First-principles data

With r2SCAN+rVV10//rev-vdW-DF2, we obtain for the reaction Mo(C6H6)(CO)3* + O* → Mo(cyclo[CCHCHCHCHCH])(CO)3* + OH* on Mo(110) (remark: this method puts whole depositions too far uphill) a reaction energy with each species adsorbed separately of 0.91 eV.
With r2SCAN+rVV10//rev-vdW-DF2, we obtain for CH2NC(CH3)NC(ads) → CHNC(CH3)NC(ads) + H(ads) on the Ru(10-15) surface (remark: not checked against measurements) a reaction energy with each species adsorbed separately of -0.29 eV.